LaGd₂In₃ [P4/mmm] by r²SCAN → density of electronic states g(E) within roughly 0.2 eV on either side of the Fermi level 0.620 states/eV per atom, spin polarization around the Fermi energy 17.25 %, Voigt–Reuss–Hill shear modulus 30.18 GPa, isotropic Young's modulus in the Voigt–Reuss–Hill (VRH) scheme 76.18 GPa, single-crystal elastic constant C11 69.97 GPa, single-crystal elastic constant C12 34.39 GPa
VNb₄N₅ [P6̄m2] by PBEsol → density of electronic states g(E) within roughly 0.2 eV on either side of the Fermi level 0.145 states/eV per atom, Voigt–Reuss–Hill shear modulus 226.7 GPa, isotropic Young's modulus in the Voigt–Reuss–Hill (VRH) scheme 555.5 GPa, single-crystal elastic constant C11 597.7 GPa, single-crystal elastic constant C12 217.6 GPa, single-crystal elastic constant C13 149.3 GPa
LaPdZn₂Al [Imm2] by HSE12s → density of electronic states g(E) within roughly 0.2 eV on either side of the Fermi level 0.624 states/eV per atom
ZrCuPdAu [Pmmm] by MGGAC → density of electronic states g(E) within roughly 0.2 eV on either side of the Fermi level 1.095 states/eV per atom, ⟨vF⟩ 2.815 10⁵ m/s
MAX-phase V₂GaC, (0001) biaxial strain, ε = +1.5% by r²SCAN → density of electronic states g(E) within roughly 0.2 eV on either side of the Fermi level 0.562 states/eV per atom, elastic strain energy 5.172 meV per atom, mean in-plane stress (negative in compression) 4.723 GPa
Pd₂Si₃ [P6₃/mmc], under uniaxial strain of +2.4% in the [0001] direction by rev-vdW-DF2 → density of electronic states g(E) within roughly 0.2 eV on either side of the Fermi level 0.308 states/eV per atom, elastic strain energy 4.898 meV per atom, uniaxial stress (tension positive) 3.651 GPa
Zr₃Ti₃Sn₂P [P6̄2m] by r²SCAN+SOC → density of electronic states g(E) within roughly 0.2 eV on either side of the Fermi level 0.356 states/eV per atom
TiNbGe [I4/mmm], using the TiVGe cell parameters by WC → density of electronic states g(E) within roughly 0.2 eV on either side of the Fermi level 0.470 states/eV per atom
CaZn3Ga [I4mm], on the lattice of SrZn3Ga by r²SCAN → density of electronic states g(E) within roughly 0.2 eV on either side of the Fermi level 0.388 states/eV per atom, directionally averaged bare plasma frequency 6.261 eV, unscreened plasma energy in the basal plane 6.008 eV, ωp ∥ c 6.737 eV, product of resistivity and electron mean free path, averaged over directions 11.56 10⁻¹⁶ Ω m², resistivity–mean free path product in the basal plane 11.63 10⁻¹⁶ Ω m²
monoclinic tungsten diphosphide by SG4 → density of electronic states g(E) within roughly 0.2 eV on either side of the Fermi level 0.273 states/eV per atom
Cd₂Y [Fd3̄m], using the Mg₂Y cell parameters by HSE06 → density of electronic states g(E) within roughly 0.2 eV on either side of the Fermi level 0.651 states/eV per atom
Heusler TiCu₂Al by PBEsol → density of electronic states g(E) within roughly 0.2 eV on either side of the Fermi level 0.417 states/eV per atom, ⟨vF⟩ 5.055 10⁵ m/s
Hf6NiGe2 [P-62m], -0.5% uniaxial strain along [0001] by r²SCAN+SOC → density of electronic states g(E) within roughly 0.2 eV on either side of the Fermi level 0.781 states/eV per atom, elastic strain energy 0.155 meV per atom, uniaxial stress (tension positive) -0.469 GPa
Hf₂GaC [R3m] by mBEEF → density of electronic states g(E) within roughly 0.2 eV on either side of the Fermi level 0.250 states/eV per atom, ⟨vF⟩ 6.271 10⁵ m/s, energy relative to the P63/mmc phase 33.99 meV per atom
Ir (iridium), under uniaxial strain of +1.6% in the [110] direction by HSE06 → density of electronic states g(E) within roughly 0.2 eV on either side of the Fermi level 0.729 states/eV per atom, ⟨vF⟩ 9.433 10⁵ m/s
Ag₂In [C2/c] by LDA → density of electronic states g(E) within roughly 0.2 eV on either side of the Fermi level 0.296 states/eV per atom
Au2Ag3In [P-6m2] by PBEsol → density of electronic states g(E) within roughly 0.2 eV on either side of the Fermi level 0.261 states/eV per atom, Voigt–Reuss–Hill shear modulus 23.13 GPa, isotropic Young's modulus in the Voigt–Reuss–Hill (VRH) scheme 65.13 GPa, single-crystal elastic constant C11 138.5 GPa, single-crystal elastic constant C12 108.8 GPa, single-crystal elastic constant C13 101.0 GPa
VRu2Si [Fm-3m], at 2.5 GPa by PBEsol (remark: not the ground state) → density of electronic states g(E) within roughly 0.2 eV on either side of the Fermi level 0.833 states/eV per atom, ⟨vF⟩ 2.052 10⁵ m/s, spin polarization around the Fermi energy 68.70 %, largest on-site spin moment 0.768 Bohr magnetons
Zr₂RuAl₃ [R3̄m] by HSE06 → density of electronic states g(E) within roughly 0.2 eV on either side of the Fermi level 0.578 states/eV per atom, Voigt–Reuss–Hill shear modulus 88.37 GPa, isotropic Young's modulus in the Voigt–Reuss–Hill (VRH) scheme 221.1 GPa, single-crystal elastic constant C11 247.4 GPa, single-crystal elastic constant C12 96.50 GPa, single-crystal elastic constant C13 89.44 GPa
IrCuMg₄ [P4/mmm] by r²SCAN+rVV10 → density of electronic states g(E) within roughly 0.2 eV on either side of the Fermi level 0.326 states/eV per atom
HfAsBi [P4/nmm] by PBEsol → density of electronic states g(E) within roughly 0.2 eV on either side of the Fermi level 0.274 states/eV per atom
Zr2NbIn [P4/mmm] by HSE12 → density of electronic states g(E) within roughly 0.2 eV on either side of the Fermi level 0.687 states/eV per atom, ⟨vF⟩ 4.671 10⁵ m/s
TaNbC2 [Pmmn] by TM → density of electronic states g(E) within roughly 0.2 eV on either side of the Fermi level 0.321 states/eV per atom
Hf₂SiO [P6₃/mmc], (0001)-plane biaxial strain: +1.5%, cell clamped out of plane by WC → density of electronic states g(E) within roughly 0.2 eV on either side of the Fermi level 0.316 states/eV per atom
In3P2As [P-3m1], -1% uniaxial strain along [0001] by LDA → density of electronic states g(E) within roughly 0.2 eV on either side of the Fermi level 0.490 states/eV per atom
ordered Hf₁.₅Ti₀.₅Pd [P4mm], (001) biaxial strain, ε = -0.8% by r²SCAN → density of electronic states g(E) within roughly 0.2 eV on either side of the Fermi level 0.649 states/eV per atom, elastic strain energy 0.764 meV per atom, mean in-plane stress (negative in compression) -0.912 GPa
SrCa₂LaRh [P4/mmm] by PBEsol → density of electronic states g(E) within roughly 0.2 eV on either side of the Fermi level 0.856 states/eV per atom, Voigt–Reuss–Hill shear modulus 16.79 GPa, isotropic Young's modulus in the Voigt–Reuss–Hill (VRH) scheme 42.71 GPa, single-crystal elastic constant C11 52.03 GPa, single-crystal elastic constant C12 15.22 GPa, single-crystal elastic constant C13 19.34 GPa
WV₅N₃ [P3m1] by r²SCAN+SOC → density of electronic states g(E) within roughly 0.2 eV on either side of the Fermi level 0.641 states/eV per atom
Ta5MoSi2 [P-4m2] by r²SCAN → density of electronic states g(E) within roughly 0.2 eV on either side of the Fermi level 0.847 states/eV per atom
Ta₂MoIr [Fm3̄m], using the Ta₂NbIr cell parameters by r²SCAN+SOC → density of electronic states g(E) within roughly 0.2 eV on either side of the Fermi level 0.670 states/eV per atom, ⟨vF⟩ 3.906 10⁵ m/s
ZrTaSi [P4/nmm] by PBEsol (remark: doubtful) → density of electronic states g(E) within roughly 0.2 eV on either side of the Fermi level 0.398 states/eV per atom
CoNiTe₂O₂ [P4mm] by PBEsol+SOC → density of electronic states g(E) within roughly 0.2 eV on either side of the Fermi level 0.661 states/eV per atom, largest on-site spin moment 0.458 Bohr magnetons, max. abs. orbital moment on a single atom 0.069 Bohr magnetons